Computed values

TaCuSi in P-62m, (10-10) surface by DFT (r2SCAN) → surface energy γ 2.18 J m⁻²
(10-12)-oriented hexagonal Rh3InBi2 surface in P63/mcm, hexagonal by r²SCAN+rVV10 → surface energy γ 1.18 J m⁻²
(100)-oriented inverse perovskite La3InO surface by DFT (r2SCAN) → surface energy γ 0.90 J m⁻²
(102)-oriented α-tungsten trioxide surface in P4/ncc, tetragonal by r²SCAN+U → surface energy γ 0.52 J m⁻²
(001)-oriented alpha-thorium disilicide surface by DFT (r2SCAN) → surface energy γ 0.95 J m⁻²
(21-31)-oriented rhombohedral La9Ce3N13 surface in R3, rhombohedral by DFT (r2SCAN) → surface energy γ 0.76 J m⁻²
Sr4Sb2Se in Pbam, (130) surface by r²SCAN+rVV10 → surface energy γ 0.69 J m⁻²
Sc4ZrAu5 in C2/m, (111) surface by DFT (r2SCAN) (remark: perhaps lowered by a distortion) → surface energy γ 1.34 J m⁻²
(103)-oriented tetragonal ZnGaAlGeN4 surface in I-4, tetragonal by DFT (r2SCAN) → surface energy γ 2.54 J m⁻²
Cr3Tc2C4 in P63/mmc, (20-23) surface, no spin by DFT (r2SCAN) → surface energy γ 3.37 J m⁻²
(11-20)-oriented rhombohedral Ba2SrPd2 surface in R-3, rhombohedral by DFT (r2SCAN) → surface energy γ 0.47 J m⁻²
(10-10)-oriented trigonal Cd3InAsS3 surface in P3m1, trigonal by r²SCAN+rVV10 → surface energy γ 0.57 J m⁻²
(20-23)-oriented hexagonal SrBeSi surface in P63/mmc, hexagonal by DFT (r2SCAN) → surface energy γ 1.05 J m⁻²
(100)-oriented cubic Hf2Ni surface in Fd-3m, cubic, without spin polarization by DFT (r2SCAN) → surface energy γ 2.11 J m⁻²
hexagonal lutetium monosulfide (LuS) in P-6m2, hexagonal, (10-10) surface by DFT (r2SCAN) → surface energy γ 1.18 J m⁻²
(201)-oriented orthorhombic MnAg3 surface in Cmmm, orthorhombic by DFT (r2SCAN) → surface energy γ 1.02 J m⁻²
(100)-oriented cubic RhPS surface in P213, cubic by r²SCAN+rVV10 → surface energy γ 1.61 J m⁻²
K2Sn2O3 in I213, (100) surface by r²SCAN+rVV10 → surface energy γ 0.67 J m⁻²
(010)-oriented orthorhombic SnONH surface in Pnma, orthorhombic by r²SCAN+rVV10 → surface energy γ 1.30 J m⁻²
(010)-oriented monoclinic MgGa11Nb3O24 surface in Cm, monoclinic by DFT (r2SCAN) → surface energy γ 1.40 J m⁻²
rhombohedral boron monoselenide (BSe) in R3m, rhombohedral, (11-20) surface by r²SCAN+rVV10 → surface energy γ 1.22 J m⁻²
(101)-oriented monoclinic BaPb2Si3O9 surface in C2/c, monoclinic by DFT (r2SCAN) → surface energy γ 0.56 J m⁻²
(111)-oriented orthorhombic KNiF5 surface in P212121, orthorhombic, without spin polarization by DFT (r2SCAN) (remark: may be polar) → surface energy γ 0.31 J m⁻²
InPb3Bi in Cm, (111) surface by r²SCAN+rVV10 → surface energy γ 0.48 J m⁻²